Crystal  Symmetry  Case  Method  Remark  Result
CdSe  Fm-3m  +2.4% biaxial strain in the (110) plane  PBEsol  -  min. optical phonon freq. at Γ (imag. as negative) 58.33 1/cm
LaBiO3  R-3  at 2 GPa  r²SCAN  -  min. optical phonon freq. at Γ (imag. as negative) 98.42 1/cm; mean electronic dielectric constant ε∞ 5.032; n∞ (orientational average) 2.243; birefringence n∥ − n⊥ relative to the optic axis -0.077
Ca2CuO2I  R-3m  -  PBEsol  -  min. optical phonon freq. at Γ (imag. as negative) 67.14 1/cm; mean electronic dielectric constant ε∞ 4.579; mean κ_lat (T = 300 K) 4.892 W/m-K; κ_lat ⊥ c at room temperature 5.583 W/m-K; c-axis lattice thermal conductivity at room temperature 3.511 W/m-K; average lattice thermal conductivity of the isotopically pure crystal at room temperature 4.934 W/m-K
BaAuZn2  R-3m  -  PET-OMAD-S (machine-learned potential)  -  min. optical phonon freq. at Γ (imag. as negative) 27.49 1/cm
Au2Pt  Immm  -  PBEsol  -  min. optical phonon freq. at Γ (imag. as negative) 86.26 1/cm; e-ph coupling constant 0.118; 300 K electron mean free path 37.70 nm
As2SiO5  Cmc21  -  MACE-MPA-0 (machine-learned potential)  doubtful: it relaxed to a cell whose proportions differ from the given one's by over 8%  min. optical phonon freq. at Γ (imag. as negative) 42.51 1/cm
LiSbS  C2/m  at 3 GPa  r²SCAN  -  min. optical phonon freq. at Γ (imag. as negative) 66.79 1/cm
In2TaAsO8  Cmmm  on the lattice of Ga2TaAsO8  r²SCAN  -  min. optical phonon freq. at Γ (imag. as negative) -160.1 1/cm; mean electronic dielectric constant ε∞ 4.295; n∞ (orientational average) 2.072
PdGe2  Pnnm  -  HSE12s  -  min. optical phonon freq. at Γ (imag. as negative) 55.00 1/cm
tin(II) telluride  Pnma  at 4 GPa  rVV10  -  min. optical phonon freq. at Γ (imag. as negative) 23.42 1/cm
Al2ZnGeN4  I-4  -  PBEsol  -  min. optical phonon freq. at Γ (imag. as negative) 194.9 1/cm
ordered Mg0.5Zn0.5S  I-42d  +1% uniaxial strain along [110]  HISS  -  min. optical phonon freq. at Γ (imag. as negative) 108.7 1/cm
MgCd2Sn2Se5  R3m  -  PBEsol  -  min. optical phonon freq. at Γ (imag. as negative) 41.84 1/cm
Ba10CaLa  I4/mmm  -  MACE-MPA-0 (machine-learned potential)  -  min. optical phonon freq. at Γ (imag. as negative) 27.79 1/cm
W2CoIr3  R-3m  on the lattice of Nb2CoIr3  PBEsol  -  min. optical phonon freq. at Γ (imag. as negative) -108.0 1/cm
FeSi2  P4/mmm  -1.6% biaxial strain in the (001) plane  rev-vdW-DF2  -  min. optical phonon freq. at Γ (imag. as negative) 226.9 1/cm